SiH<sub>3</sub> on the Si-terminated tetragonal MoSi<sub>2</sub>(112) surface at an initial Cl coverage of 8.1 atoms/nm² (slab cell with a surface area of 1.24 nm²) was studied in rev-vdW-DF2 (remark: the surface itself rearranges; the layer rearranges into a higher form than its reference, and a lower one may exist; the layer has a lower arrangement that the search missed; may include a further rebuilding of the surface), where its shortest Si_ads–Si_surf distance equals 2.51 Å, its nearest surface Mo distance from adsorbate Si equals 2.56 Å, its nearest surface Si distance from adsorbate H equals 1.71 Å and its longest intra-adsorbate Si-H bond length equals 1.66 Å.

Within rev-vdW-DF2, adsorbed SiH<sub>3</sub>SiH<sub>2</sub>SiH<sub>2</sub> on NiSi(111) (mixed Ni/Si termination, CH<sub>2</sub>CHCH<sub>2</sub> precoverage 1.7 nm⁻²) (slab cell with a surface area of 1.16 nm²) is found to have a shortest Si_ads–Si_surf distance of 2.37 Å, an intramolecular Si–H bond length of the adsorbed species of 1.50 Å and an intra-adsorbate Si–Si bond length of 2.36 Å.

Within rev-vdW-DF2, SiH<sub>2</sub>Cl adsorbed on a silicon-terminated NiSi<sub>2</sub>(111) slab precovered with 9.5 chlorine atoms per nm² (slab cell with a surface area of 1.15 nm²) (remark: the surface itself rearranges; the layer rearranges into a higher form than its reference, and a lower one may exist) is found to have a shortest Si_ads–Si_surf distance of 2.44 Å, an intramolecular Si–H bond length of the adsorbed species of 1.48 Å and an intramolecular Si–Cl bond length of the adsorbed species of 2.07 Å.